compound & space group & system & method & remark & result \\
\hline
CdHgZnTe3 & P3m1 & neutral Zn-on-Hg antisite (site 1 of 2), 36-atom cell, from the pure elements & hybrid DFT (HSE06) & - & formation enthalpy -0.68 eV \\
Ir$_{2}$Co$_{5}$ (11$\bar{2}$0) & R$\bar{3}$m, No. 166 & 3.9-Å-thick slab & optB88-vdW & - & magnetization M 1.28 Bohr magnetons per atom \\
Mo2SSe2Te & Cm & - & PET-OMAD-S+D3(BJ) (machine-learned potential) & - & min. optical phonon freq. at Γ (imag. as negative) 30.99 cm^-1 \\
Ba3Pb5 & Cmcm & Ag substituting for Pb (11-fold site), 1 in 20 & DFT (r2SCAN) & - & density of electronic states g(E) within roughly 0.4 eV on either side of the Fermi level 0.500 states/eV per atom \\
MgGa$_{2}$Te$_{4}$ (101) & I$\bar{4}$2m, No. 121 & 5.4-Å-thick slab & HISS & - & theoretical bandgap 2.25 eV \\
RuI$_{3}$ & R$\bar{3}$, No. 148 & sheet, 2-layer stack & r²SCAN+rVV10 & - & mean nearest-neighbor separation 2.662 Å; thickness excluding van der Waals radii 9.149 Å; average interlayer spacing 6.104 Å \\
HfZrVTe$_{2}$Se$_{4}$ & P1, No. 1 & - & HSE06+D3(BJ) & doubtful: it includes the strain energy of another functional's geometry & formation energy from the elements -1.10 eV per atom \\
MgV$_{2}$O$_{6}$ & C2/c, No. 15 & - & hybrid DFT (HSE06) & - & theoretical minimum vertical band gap 4.671 eV \\
LaPd & P2$_{1}$/m, No. 11 & - & DFT (PBEsol) & - & bulk elastic modulus 75 GPa \\
SrMg$_{2}$Rh (001) & Cmcm, No. 63 & 16.0-Å-thick slab & hybrid DFT (HSE06) & - & E$_{vac}$ − E$_{F}$ 3.24 eV \\
AgAl$_{3}$ (100) & Pmmn, No. 59 & 7.3-Å-thick slab & DFT (r2SCAN) & - & E$_{vac}$ − E$_{F}$ 4.09 eV \\
Sr$_{5}$LuO$_{12}$ & P1, No. 1 & intermediate pair configuration & SevenNet-l3i5 (machine-learned potential) & doubtful: the cells may differ in a second way, such as a distortion that only some of them made, so their differences needn't come from the stated change & pair interaction energy (negative = attractive) -0.572 eV \\